DFT results

barium hexafluorozirconate in Cmme, electrons by HSE06+SOC (remark: The electrons are so heavy that they may hop rather than move in bands, which the calculation assumes) -> Seebeck coefficient (1e+18 cm⁻³ doping, 600 K) -810 μV K⁻¹, Seebeck coefficient (1e+19 cm⁻³ doping, 600 K) -612 μV K⁻¹, Seebeck coefficient (1e+20 cm⁻³ doping, 600 K) -413 μV K⁻¹, Seebeck coefficient (1e+21 cm⁻³ doping, 600 K) -214 μV K⁻¹
Sr3UO6 in P21/c by r²SCAN -> spontaneous electric polarisation (Ps) 0.0 μC/cm2
Nd1 Ni1 P1 in P63/mmc by r²SCAN -> superconducting gap Δ neglecting 4f magnetic moments 0.061 meV, London penetration depth in the absence of 4f moments 75 nm, coherence length in the absence of 4f local moments 760 nm, electronic specific heat coefficient γ including electron-phonon enhancement 6.9 mJ/(K² mol of formula units), spin-summed density of states at the Fermi energy 0.69 per eV per atom, plasma frequency 3.1 eV
Cu2 Ga1 Mn1 Se4 in I-42m by r²SCAN -> vibrational free energy at 50 K 27 meV/atom, vibrational free energy at 100 K 22 meV/atom, vibrational free energy at 200 K 0.0 meV/atom, vibrational free energy at 298 K -33 meV/atom, vibrational free energy at 600 K -177 meV/atom, vibrational free energy at 1000 K -429 meV/atom
Co1 Na6 Se4 in P63mc by r2SCAN and HSE06 -> elastic constant C11 50.2 GPa, elastic constant C12 25.3 GPa, elastic constant C13 18.2 GPa, elastic constant C33 42.3 GPa, elastic constant C44 12.7 GPa
Ag4CdGe2S7 in Cc, electrons by HSE06+SOC -> Seebeck coefficient (1e+18 cm⁻³ doping, 900 K) -435 μV K⁻¹, Seebeck coefficient (1e+19 cm⁻³ doping, 900 K) -243 μV K⁻¹, Seebeck coefficient (1e+20 cm⁻³ doping, 900 K) -89 μV K⁻¹
Sr2BN2Cl in Pnma by r²SCAN -> E_above_hull 0.0 meV/atom, cohesive energy per atom 5.15 eV atom⁻¹, crystal density 3.46 g cm⁻³; vs measured: Sr2BN2Cl (orthorhombic): density = 3.501 g/cm³ (X-ray density)
platinum(II) oxide in P42/mmc by r2SCAN+SOC (remark: The undoped crystal's own electrons and holes change the coefficient by 10 μV/K or more up to 10²⁰ per cm³ at 300 K, up to 10²¹ at 600 K and up to 10²¹ at 900 K, and the second set's often at heavier doping and lower temperature too. Those values hang on the overlap, and on giving electrons and holes the same relaxation time. r2SCAN can close a real gap) -> thermoelectric power of the undoped crystal at 300 K with density-of-states scattering 2 μV K⁻¹, thermoelectric power of the undoped crystal at 600 K with density-of-states scattering 16 μV K⁻¹, thermoelectric power of the undoped crystal at 900 K with density-of-states scattering 17 μV K⁻¹
F6 Ni1 Zn1 in R-3, 600 K by r2SCAN+U -> intragranular κ_lat along the a axis (grain size 100 nm) 2.4 W m-1 K-1, b-axis lattice thermal conductivity of a single 100 nm grain 2.4 W m-1 K-1, c-axis lattice thermal conductivity of a single 100 nm grain 3.2 W m-1 K-1
Ta3Si in P42/n, at 600 K by r²SCAN (remark: metallic, and in good metals electrons carry most of the heat; by PBEsol, their part is 5.5 W/(m K) at 300 K; the lattice part leaves out scattering by electrons, so may be too high) -> lattice contribution to the thermal conductivity parallel to a 5.3 W m-1 K-1, κ_lat (b axis) 5.3 W m-1 K-1, c-axis lattice thermal conductivity 6.1 W m-1 K-1
As4 Sr5 in Cmce, holes by HSE06+SOC -> maximum PF/τ at 300 K 7.1 ×10¹⁰ W/(m K² s), maximum PF/τ at 600 K 13 ×10¹⁰ W/(m K² s), maximum PF/τ at 900 K 16 ×10¹⁰ W/(m K² s)
P2 S7 Zr1 in Fddd by r2SCAN and r2SCAN+rVV10 -> high-frequency dielectric constant 5.40, lattice contribution to the static dielectric constant 2.21, optical index n 2.32, Δn 0.367, sub-gap reflectivity R 0.159, high-frequency polarizability α∞ 34.0 Å³ per formula unit